DFT results

When a sheet of CrOCl is calculated with revPBE, the magnetic moment is 1.00 μB/atom.
When Cr4FeNiS8 (F-43m) is calculated with PBEsol (remark: not the ground state), the magnetic moment is 0.87 μB/atom.
When FeCd2ClBr5 (P3m1) (-2.25% biaxial strain in (0001), no Poisson relaxation) is calculated with rVV10, the magnetic moment is 0.44 μB/atom.
We ran LDA on sodium manganese(III) oxide (P-1) (-3.6% biaxial strain in (001), no Poisson relaxation) and found that its magnetic moment is 0.00 μB/atom.
We ran PBE on NiCoSi2 (Pmm2) and found that its magnetic moment is 0.08 μB/atom.
We ran PBE on Al4NiCo2Mn (Cmmm) and found that its magnetic moment is 0.09 μB/atom.
When europium monotelluride (Fm-3m) is calculated with PBEsol, the magnetic moment is 3.48 μB/atom.
When MoNb3S8 (P-6m2) is calculated with PBE+D3(BJ), the magnetic moment is 0.00 μB/atom.
We ran PBE on Mo3Fe5 (Im-3m) (+3.6% (111) biaxial strain) and found that its magnetic moment is 1.24 μB/atom.
When BiMnNa (P4/nmm) (+1.5% biaxial strain in (110), no Poisson relaxation) is calculated with PBE, the magnetic moment is 0.00 μB/atom.
We ran PBEsol on LiCo3O6 (C2/m) (+2% biaxial strain in the (001) plane, other dimensions held) and found that its magnetic moment is 0.20 μB/atom.
When barium ferroniobate (Amm2) is calculated with PBEsol, the magnetic moment is 0.43 μB/atom.